hexagonal MgCd3 (P-6m2, hexagonal) was studied in RPBE, where its elastic constant C33 equals 65.08 GPa, its elastic constant C44 equals 10.85 GPa, its ν (Hill average) equals 0.369, its aggregate compressional wave velocity VP equals 2.837 km/s, its S-wave velocity of the polycrystalline material equals 1.290 km/s and its elastic Debye temperature θD equals 152.0 K.

hexagonal In2GaAlO6 (P-6m2, hexagonal) was studied in DFT-PBEsol, where its elastic constant C33 equals 298.2 GPa, its elastic constant C44 equals 101.9 GPa, its ν (Hill average) equals 0.310, its aggregate compressional wave velocity VP equals 6.971 km/s, its S-wave velocity of the polycrystalline material equals 3.656 km/s and its elastic Debye temperature θD equals 543.2 K.

Within DFT-PBEsol, SiS2 (P3221) is found to have an elastic constant C33 of 111.5 GPa, an elastic constant C44 of 26.11 GPa, a ν (Hill average) of 0.290, an aggregate compressional wave velocity VP of 4.853 km/s, a S-wave velocity of the polycrystalline material of 2.638 km/s and an elastic Debye temperature θD of 317.3 K.

Within DFT-PBEsol, tetragonal B2PN (P-4m2, tetragonal) is found to have an elastic constant C33 of 505.0 GPa, an elastic constant C44 of 249.6 GPa, a ν (Hill average) of 0.146, a Vickers hardness (empirical model) of 32.45 GPa, an aggregate compressional wave velocity VP of 12.71 km/s and a S-wave velocity of the polycrystalline material of 8.180 km/s.

Within DFT (r2SCAN), AlGa2N3 (P3m1) is found to have an elastic constant C33 of 433.9 GPa, an elastic constant C44 of 100.8 GPa, a ν (Hill average) of 0.255, a Vickers hardness (empirical model) of 17.88 GPa, an aggregate compressional wave velocity VP of 8.315 km/s and a S-wave velocity of the polycrystalline material of 4.771 km/s.

Within DFT-PBEsol, YGa2 (P6/mmm) (remark: doubtful) is found to have an elastic constant C33 of 98.02 GPa.

Within PBE+D3(BJ), delafossite AgInO2 (R-3m, rhombohedral) is found to have an elastic constant C33 of 291.5 GPa and an elastic constant C44 of 5.14 GPa.

Within DFT-PBE, Mg2SSe (P-4m2) is found to have an elastic constant C33 of 63.06 GPa, an elastic constant C44 of 26.21 GPa, a ν (Hill average) of 0.340, an aggregate compressional wave velocity VP of 5.284 km/s, a S-wave velocity of the polycrystalline material of 2.599 km/s and an elastic Debye temperature θD of 297.6 K.

tetragonal BaHfO2S (P4/mmm, tetragonal) (at 3 GPa) was studied in DFT-PBE, where its elastic constant C33 equals 213.8 GPa and its elastic constant C44 equals 46.76 GPa.

S (P3121) was studied in PBEsol+D3, where its elastic constant C33 equals 128.8 GPa, its elastic constant C44 equals 28.39 GPa, its ν (Hill average) equals 0.251, its aggregate compressional wave velocity VP equals 3.978 km/s, its S-wave velocity of the polycrystalline material equals 2.293 km/s and its elastic Debye temperature θD equals 275.6 K. Experiment gives S (Fddd) a Debye temperature of 180 K (calorimetric, from specific heat between half and 1.5 times theta). Experiment gives S (amorphous, glassy) a Poisson's ratio of 0.379 (273 K).

Within SCAN, 2H-AlP is found to have an elastic constant C33 of 189.5 GPa and an elastic constant C44 of 40.97 GPa.

tetragonal Cu5FBr4 (I4/mmm, tetragonal) was studied in GFN1-xTB (tight binding), where its elastic constant C33 equals 112.8 GPa, its elastic constant C44 equals 1.98 GPa and its ν (Hill average) equals 0.441.